Simulation summary

HSE06 + one-dimensional multiphonon theory run on baddeleyite-type HfO2, H-F pair (H(i)–F(O)), 3-fold Hf-coordinated O site, mean distance 2.08 Å, total magnetic moment 1 μB for q = -1 and 0 μB for q = -2, metastable configuration for q = -2 (remark: one charge is never the lowest (negative U); one charge would lose its carrier to a band; such values missed their lab check badly, and real capture can be far faster) finished: electron trapping cross-section at 300 K, direct multiphonon mechanism, trap charge -1 before capture = 1.5e-19 cm², electron trapping cross-section at 150 K, direct multiphonon mechanism, trap charge -1 before capture = 2.8e-22 cm², electron trapping cross-section at 450 K, direct multiphonon mechanism, trap charge -1 before capture = 2e-18 cm², direct multiphonon rate coefficient for electron capture at T = 300 K into the defect with initial charge q = -1 = 1.4e-12 cm³/s, activation energy of the electron capture cross-section near 300 K, charge state -1 = 0.19 eV
HSE06 + one-dimensional multiphonon theory run on β-Si3N4, O incorporated on the N sublattice (ON), 3-fold Si-coordinated N site, mean distance 1.74 Å, total magnetic moment 1 μB for q = -2 and 0 μB for q = -3, metastable configuration for q = -3 (remark: it has rearranged away from the named sites; one charge is never the lowest (negative U); the repulsion is overstated; such values missed their lab check badly, and real capture can be far faster) finished: electron trapping cross-section at 300 K, direct multiphonon mechanism, trap charge -2 before capture = 1.5e-20 cm², electron trapping cross-section at 150 K, direct multiphonon mechanism, trap charge -2 before capture = 4.8e-22 cm², electron trapping cross-section at 450 K, direct multiphonon mechanism, trap charge -2 before capture = 7.3e-20 cm², direct multiphonon rate coefficient for electron capture at T = 300 K into the defect with initial charge q = -2 = 2.1e-13 cm³/s, activation energy of the electron capture cross-section near 300 K, charge state -2 = 0.11 eV
r²SCAN + one-dimensional multiphonon theory with HSE06 coupling run on 4H-SiC, vacancy-As pair (VC–AsSi), on the hexagonal C and hexagonal Si sites, net moment 1 μB at charge +2 and 0 μB at charge +1 (remark: from an extrapolated curve; other routes probably dominate; such values missed their lab check badly, and real capture can be far faster) finished: electron trapping cross-section at 300 K, direct multiphonon mechanism, trap charge +2 before capture = 4.4e-24 cm²
DD-r²SCAN + one-dimensional multiphonon theory with HSE06 coupling run on wurtzite GaN, vacancy-Si pair (VN–SiGa), total magnetic moment 1 μB for q = +1 and 0 μB for q = 0 (remark: the pair isn't bound at some charges; other routes probably dominate; such values missed their lab check badly, and real capture can be far faster) finished: electron trapping cross-section at 300 K, direct multiphonon mechanism, trap charge +1 before capture = 2e-16 cm²